harmonic transition-state theory on RPBE//rev-vdW-DF2 run on reaction (CH3)2NNH2* → N(CH3)2* + NH2* on Ru(0001) precovered with 0.6 cymene per nm², 1.59 nm² cell, cymene: p-cymene (remark: any barrier to entering the layer is left out; may be too fast, as any rise to the separated fragments isn't counted) finished: log₁₀ of the reaction probability per gas-surface collision at 300 °C, without blocking by the layer = -5.6
harmonic transition-state theory on RPBE//rev-vdW-DF2 run on reaction Cu(hfac)(vtms)* → Cu(vtms)* + hfac* on Al-terminated θ-CuAl2(001) precovered with 5.5 C2H5 per nm², 1.83 nm² cell, hfac: hexafluoroacetylacetonate, vtms: vinyltrimethylsilane, SiC5H12 (remark: the surface itself rearranges; the layer rearranges into a higher form than its reference, and a lower one may exist; any barrier to entering the layer is left out; no saddle was found on the path; may be too fast, as any rise to the separated fragments isn't counted) finished: log₁₀ of the reaction probability per gas-surface collision at 300 °C, without blocking by the layer = -44.7